Calculated properties

tetragonal WPt₉Cu₂ in P4/mmm, #123, neutral copper-on-platinum antisite defect (Cu_Pt) (site 3 of 4), pure-element reservoirs, 48-atom supercell / r2SCAN+SOC (remark: doubtful: it includes the strain energy of another functional's geometry) / E_form -0.01 eV
cubic ZrAuCu₄ in F-43m, #216, neutral vacancy on the copper sublattice (V_Cu), pure-element reservoirs, 24-atom supercell / PET-OMAD-S (machine-learned potential) / E_form 0.96 eV